First-principles data

With r2SCAN+U, we obtain for CuO8Se2Sr (P-1, No. 2) a magnetization of 0.076 T.
With r2SCAN+U, we obtain for F8Na2Ni3 (C2/m, No. 12) a magnetization of 0.43 T.
Calculations on Ir3MgO24S6 (R3, No. 146) with r2SCAN meta-GGA yield a magnetization of 0.027 T and a Fermi-level spin polarization of -97 %.
Calculations on Co2Pd2Pt3 (C2/m, No. 12) with r2SCAN meta-GGA yield a magnetization of 0.69 T and a Fermi-level spin polarization of -50 %.
Calculations on Fe14ZnSi (P4/mmm) with r2SCAN meta-GGA yield a magnetization of 2.23 T and a Fermi-level spin polarization of -39 %.
With r2SCAN meta-GGA, we obtain for Co4Ir2NiRh (P4/mmm, No. 123) a magnetization of 1.38 T and a Fermi-level spin polarization of -50 %.
Calculations on Rb3PuF6 (C2) with r2SCAN meta-GGA yield a magnetization of 0.27 T.
Calculations on La2NiRh4As3 (P-4m2) with r2SCAN meta-GGA yield a magnetization of 0.050 T and a Fermi-level spin polarization of -32 %.
Calculations on Cl5CuFr3 (I4/mcm, No. 140) with r2SCAN+rVV10 yield a magnetization of 0.038 T.
With r2SCAN+rVV10, we obtain for C4H14CuK2N6O8 (P21/c, No. 14) a magnetization of 0.035 T.
Calculations on O4TiV (P21/c, No. 14) with r2SCAN+U yield a magnetization of 0.18 T.
Calculations on Cs2LiCrS4 (Fddd) with r2SCAN+rVV10 yield a magnetization of 0.050 T and a Fermi-level spin polarization of 100 %.
Calculations on La2Si2Y (P4/mbm, No. 127) with r2SCAN meta-GGA yield a magnetization of 0.051 T and a Fermi-level spin polarization of 9 %.
With r2SCAN meta-GGA, we obtain for Cr3Rh5 (Amm2, No. 38) a magnetization of 0.19 T and a Fermi-level spin polarization of 10 %.
Calculations on PuTa4O11 (P6322) with r2SCAN+U yield a magnetization of 0.33 T and a Fermi-level spin polarization of 86 %.
Calculations on AlEu3Na3P4 (P63mc, No. 186) with r2SCAN meta-GGA yield a magnetization of 0.91 T and a Fermi-level spin polarization of 100 %.
With r2SCAN meta-GGA, we obtain for Rh3Pt7 (C2/m) a magnetization of 0.44 T and a Fermi-level spin polarization of 3 %.
Calculations on Rb4KPu3O12 (I4/m) with r2SCAN+U yield a magnetization of 0.17 T.
With r2SCAN meta-GGA, we obtain for FeNi6Pt12 (R-3, No. 148) a magnetization of 0.54 T and a Fermi-level spin polarization of -35 %.
Calculations on HISeU (R3m, No. 160) with r2SCAN+rVV10 yield a magnetization of 0.24 T.
With r2SCAN meta-GGA, we obtain for Cr3Mo13 (Amm2, No. 38) a magnetization of 0.011 T and a Fermi-level spin polarization of 5 %.
With r2SCAN+rVV10, we obtain for C24H16CuF6O4 (P-1, No. 2) a magnetization of 0.024 T.
With r2SCAN+rVV10, we obtain for C18H20CuN6O10 (P-1) a magnetization of 0.022 T.
With r2SCAN meta-GGA, we obtain for Zr4C2Bi (R-3m) a magnetization of 0.043 T and a Fermi-level spin polarization of 47 %.
With r2SCAN+rVV10, we obtain for HfK2PuSe4 (P2/m, No. 10) a magnetization of 0.31 T and a Fermi-level spin polarization of 67 %.
With r2SCAN+U, we obtain for Fr3PuO4(OH)2·3H2O (C2/c, No. 15) a magnetization of 0.039 T.
Calculations on PdPt14Rh (Amm2, No. 38) with r2SCAN meta-GGA yield a magnetization of 0.31 T and a Fermi-level spin polarization of -10 %.
With r2SCAN+U, we obtain for Li7NpO6 (R3, No. 146) a magnetization of 0.17 T.
Calculations on Br4F2PuRb2 (P-1, No. 2) with r2SCAN+U yield a magnetization of 0.16 T.
With r2SCAN meta-GGA, we obtain for Al2CoNi9 (P-1, No. 2) a magnetization of 0.51 T and a Fermi-level spin polarization of -62 %.
Calculations on CaCeH6Re (F-43m, No. 216) with r2SCAN meta-GGA yield a magnetization of 0.12 T.
Calculations on Eu5Nb4O15 (P-3m1, No. 164) with r2SCAN meta-GGA yield a magnetization of 0.26 T and a Fermi-level spin polarization of 49 %.